Simulation summary

monoclinic intermetallic IrRh$_2$Al$_3$ (C2/m, No. 12), Sn incorporated on the Al sublattice (next to 2 Ir and 6 Rh), site fraction 1/12 by DFT (LDA) → a-axis length 4.223 Å, cell parameter along the b axis 12.70 Å, c 2.978 Å, mean dopant–neighbour distance over the 8 closest atoms 2.629 Å, volume change per atom 2.437 %
tetragonal intermetallic Ti$_2$WAl$_9$ (P4/mmm, No. 123), neutral vacancy on the Al sublattice (site 4 of 4), 24-atom cell, μ$_i$ = μ$_i$(pure element) by DFT (r2SCAN) (remark: doubtful: it includes the strain energy of another functional's geometry) → ΔE$_f$ 1.51 eV
monoclinic lanthanum yttrium scandium oxide LaYSc$_2$O$_6$(010) (Cm, No. 8), thickness t = 6.8 Å by DFT (LDA) → mean nearest-neighbor separation 2.028 Å, vertical distance between the film's topmost and bottommost nuclei 5.532 Å, shortest nearest-neighbor distance 1.875 Å
orthorhombic Al$_2$Se$_2$ClBr (Pmm2, No. 25), biaxially strained by -1.2% in the ordered crystal's own (001) plane by B3LYP → theoretical width of the largest electronic gap close to E$_F$ 2.349 eV, theoretical ε(lowest unoccupied) − ε(highest occupied) 2.349 eV
trigonal Sn$_4$SeS$_7$ (P3m1, No. 156), two-dimensional structure, 2-layer stack by PBE+D3 → cleaving energy 0.32 J m⁻²
wurtzite gallium(III) antimonide(11$\bar{2}$0), thickness t = 8.6 Å by revPBE → conduction band minimum below the vacuum level 3.71 eV [lab value: GaSb (zinc blende, F-43m): electron affinity 4.06 eV]
monoclinic lead cadmium bromide PbCdBr$_4$ (P2/m, No. 10), two-dimensional structure, thickness 1 layer by rev-vdW-DF2 → theoretical energy gap 2.82 eV
B1 calcium monoselenide by DFT-PBEsol → atomic volume 25.4 Å^3/atom